Calculations on the initial uptake of (benzene)(1,3-cyclohexadiene)ruthenium with no inhibitor on bare ruthenium(0001) versus amorphous TiO2, OH coverage 4.1 nm⁻² (p_precursor = 10 Pa) with transition-state theory on optB88-vdW//r2SCAN+rVV10 (no better than guessing on published processes) (remark: r2SCAN+rVV10 missed its lab check on sticking probabilities; first steps on ideal surfaces, not a film's selectivity; one patch of a glass that a learned potential made; the limits are for a further step that takes 1 s or no time; this approach missed its lab check on selectivity; uptake on Ru(0001) may be too high; uptake on TiO2 may be too low) yield a lower limit of the common logarithm of the Ru(0001)-to-TiO2 uptake-rate ratio at 150 °C of 0.0, a lower limit of the common logarithm of the Ru(0001)-to-TiO2 uptake-rate ratio at 250 °C of 0.0, a lower limit of the common logarithm of the Ru(0001)-to-TiO2 uptake-rate ratio at 350 °C of 0.2, an upper limit of log10 of the uptake rate on Ru(0001) over that on TiO2 at 150 °C of 1.6, an upper limit of log10 of the uptake rate on Ru(0001) over that on TiO2 at 250 °C of 5.1 and an upper limit of log10 of the uptake rate on Ru(0001) over that on TiO2 at 350 °C of 7.4.